Formula; Symmetry; Case; Functional; Net moment [μB per atom]
V4SiS8; #216; on the lattice of V4SiSe8; rMS-RPBEl; 0.3
ScTi; P-3m1; 4 + 4 superlattice; PBEsol+SOC; 0.1